Calculated properties

formula & system & functional & remark & nuclear quadrupole coupling constant C$_Q$ of ⁷³Ge [MHz] & Voronoi spin population of the atom [electrons] \\
\hline
α-quartz germania & germanium-site yttrium, charge 0, spin 1/2, about C1 symmetry, nucleus: Ge with 4 O at 1.73 to 1.74 Å, 4.43 Å from the atom with the most spin & DD-PBE0 on HSE06 geometries & a lower, rearranged state exists & 8.34 & 0.000 \\